hafnium oxide (HfO2) in Pca21, Hf-site Sc (Sc_Hf), charge +1, spin 1, about C1 symmetry, nucleus: Hf with 7 O at 2.02 to 2.25 Å, 2.25 Å from the atom with the most spin / PBEsol on HSE06 geometries (remark: a lower, rearranged state exists; the electron may be partly the host's own; the isotropic part lacks core polarization) / isotropic hyperfine coupling constant of ¹⁷⁷Hf -6.31 MHz / ¹⁷⁷Hf dipolar HFC A_dip (A∥ = A_iso + 2A_dip) 0.25 MHz